Simulation summary

| Compound | Case | Functional | Remark | ¹⁷O QCC (C_Q) [MHz] | Quadrupolar asymmetry |
|---|---|---|---|---|---|
| a-InGaZnO₄ (cooling rate 3 K/ps) | O atom (neighbours Ga at 1.89 Å (which has 4 O), In at 2.09 Å (6 O), Zn at 2.18 Å (3 O), In at 2.18 Å (6 O); 2.99 Å from the defect) at interstitial H (charge -1; as H on metal; nearest metals Zn at 1.5 Å, Ga at 2.5 Å, Ga at 2.7 Å, In at 2.9 Å and Ga at 3.0 Å) | HSE06 on r2SCAN geometries | such values missed their lab check; a learned potential made the glass; usually not the lowest form at this charge; includes a lasting rearrangement of the glass | 3.81 | 0.50 |